Calculations on a vanadium-for-In substitution in c-In$_2$O$_3$ (charge +1, spin 1/2, on the In site with 6 O at a mean 2.19 Å, about C2 symmetry, nucleus: In with 6 O at 2.17 to 2.27 Å, 3.78 Å from the atom with the most spin, mean of 2 alike) with HSE06 (remark: rough, as it's sensitive to the k-mesh; the isotropic part lacks core polarization) yield a smallest-magnitude principal value of the ¹¹⁵In hyperfine tensor of 7.27 MHz, an intermediate-magnitude principal value of the ¹¹⁵In hyperfine tensor of 7.48 MHz and a largest-magnitude principal value of the ¹¹⁵In hyperfine tensor of 8.87 MHz.